Calculated properties

| Formula | System | Method | Remark | Passivation reaction energy (negative if exothermic) exchanging atoms with fcc Al and hcp Hf (Fermi level at mid-gap of amorphous In2O3) [eV] |
|---|---|---|---|---|
| O vacancy with 2 Al occupying the place of 2 neighboring Hf in the interfacial region of amorphous HfO2 on amorphous In2O3 | 1.0 Å into the a-HfO2 from interface 1 | HISS | one site in one model; a lower structure may be missing; a hybrid's energy for a metal is a doubtful reference; not checked against measurements | 6.83 |